Simulation summary

1. NiAsO4 (I41md), (110) surface, 13.2 Å film: r²SCAN E_surf 0.77 J m-2
2. Y2O2BrI (P4mm, no. 99): rVV10 elastic constant C33 32.21 GPa, elastic constant C44 13.27 GPa, Poisson's ratio νH in the Hill approximation 0.237
3. intermetallic RhNi3 (10-10) surface (P6_3/mmc, no. 194), t_film = 8.8 Å: r²SCAN electronic density of states near the Fermi level (within about 0.2 eV) 1.243 states/eV per atom, spin polarisation of the electronic states near the Fermi level -76.32 %, maximum site-projected spin moment 1.027 μB
4. MgCd2ZnS4 (magnesium cadmium zinc sulfide) (R3m, no. 160): PBEsol B0 63 GPa